Computed values

[PBEsol+D3(BJ)] Se (space group P3121), +3% biaxial (0001) strain at constant perpendicular cell length: energy difference ΔE with respect to the unstrained lattice = 6.919 meV per atom, mean biaxial stress (tension positive) = 1.859 GPa
[PBEsol] InCuGa2O4 (space group P-6m2), (10-10) plane strained biaxially by -1.6%: energy difference ΔE with respect to the unstrained lattice = 7.472 meV per atom, mean biaxial stress (tension positive) = -6.287 GPa